Calculated properties

## monoclinic HfO2 [P21/c], Li on Hf's site, net spin 1 μB at charge 0 and 0 μB at charge -1
HISS results
remark: such values missed their lab check
emission linewidth at 0 K for electron capture by the 0 charge state: 0.61 eV